Simulation summary

Within r2SCAN meta-GGA, HgBeS2 (I-42d) is found to have a cell volume per atom of 19.2 Å^3/atom.
In2GaAlP4 (Pc) was studied in r2SCAN+rVV10, where its cell volume per atom equals 22.7 Å^3/atom.
Ga3AsS3 (Pmn21) was studied in r2SCAN+rVV10, where its cell volume per atom equals 21.6 Å^3/atom.
Hf3Si4AsTe (Amm2) was studied in r2SCAN meta-GGA, where its cell volume per atom equals 18.9 Å^3/atom.